Computed values

(110)-oriented cubic perovskite BaNbO3 surface (space group Pm-3m, no. 221), terminated by half a plane of O, with BaNbO beneath by r²SCAN => outer atoms move out from slab middle (O) -0.28 Å